Computed values

Task: estimate the RPBE//rev-vdW-DF2 result for the CCHCC(O)CH₂CH₂CC* fragmentation step giving CH₂C(O)CCHC* + CH₂CC* on an Ir(100) slab.
Answer: activation energy from the adsorbed reactant 1.32 eV

Task: estimate the optB88-vdW//rev-vdW-DF2 result for the dissociation of adsorbed MoO₂Cl₂ into adsorbed MoOCl₂ and O on CH₃-precovered Mo(321) (7.2 CH₃ per nm²) (1.11 nm² cell) (remark: the same calculation in rev-vdW-DF2 missed its lab check on clean surfaces' barriers; the layer rearranges into a higher form than its reference, and a lower one may exist; the saddle has no imaginary mode on a rigid slab; the search may have missed a lower arrangement of the layer).
Answer: activation energy from the adsorbed reactant 0.38 eV

Q: What does rev-vdW-DF2 give for the step (CH₃)₂NNH₂* → CH₃N(CH₂)NH₂* + H* on TMM-precovered Ru(0001) (2.9 TMM/nm²) (1.02 nm² cell, tmm: trimethylenemethane) (remark: this method missed its lab check on clean surfaces' barriers; the barrier may be too high, as the path starts above the reactants' lowest state)?
A: The activation energy from the adsorbed reactant is 1.01 eV, the transition-state energy relative to the gas-phase reactant is 0.47 eV and the transition-state destabilisation relative to the clean surface, both energies referenced to the gas (positive = less stable) is 1.73 eV.

Q: What does r2SCAN+rVV10//rev-vdW-DF2 give for N₂H₄(ads) → NH₂NH(ads) + H(ads) on Rh(111) with 1.3 nm⁻² of preadsorbed hexafluoroacetylacetonate (1.57 nm² cell, hfac: hexafluoroacetylacetonate) (remark: the same calculation in rev-vdW-DF2 missed its lab check on clean surfaces' barriers; the slab's lower magnetic state isn't used)?
A: The activation energy from the adsorbed reactant is 1.14 eV and the reverse activation energy relative to the separately adsorbed products is 1.32 eV.